Formula; Space group; Case; Functional; Result; measured
CsCl-type MgPd; Pm-3m; -; r²SCAN; net spin moment 0.00 μB per atom; -
InLaNi2(001) surface; #51; nonmagnetic calculation; r²SCAN; E_surf 0.66 J m-2; -
Mo5Sn; #129; -; r²SCAN; enthalpy of formation 0.10 eV/atom; -
Au on the Pd(100) seed (−2% strain, 0.01 ML/s deposition at 300 K); -; -; VASP (PBE); "total barrier for downward step crossing 0.488 eV; base-10 logarithm of the areal density of islands in cm⁻² 12.47; seed-layer fraction not covered at 1 monolayers 3.53 %; atoms incorporated in the seed via site exchange 0.0 %"; -
YBi3(AsO4)4; P-4m2; -; r²SCAN; "density 6.31 g/cm^3; energy relative to the most stable decomposition products 17 meV/atom; cohesive energy 4.54 eV/atom"; -
BrCdI(10-12) surface; #164; -; r²SCAN+rVV10; E_surf 0.23 J m-2; -
I6Li3Lu; #5; Te-for-I substitution; r²SCAN+rVV10, against HSE06's band edges; "donor ionization energy ΔED from the conduction band edge 3.26 eV; acceptor ionisation energy (EA − EV) 1.31 eV; depth ΔE of the deepest defect level from the closer of Ec and Ev 1.31 eV"; -
CHA-type SiO2 with 3 CF2 bridges; -; -; r²SCAN-D4; "stiffness under uniform strain 37.5 GPa; density 1.80 g/cm^3"; -
NdOCl; P4/nmm; -; LDA; enthalpy of formation -3.35 eV/atom; formation enthalpy = -241.7 kcal/mol (298 K)
AcB2Ru2; #139; -; r²SCAN; net spin moment 0.00 μB per atom; -
CsAsO3; R-3; -; DD-RSH-CAM; calculated Eg (DD-RSH-CAM) 6.45 eV; -
NiO2(010) surface; #58; nonmagnetic calculation; r²SCAN; E_vac − EF 7.74 eV; -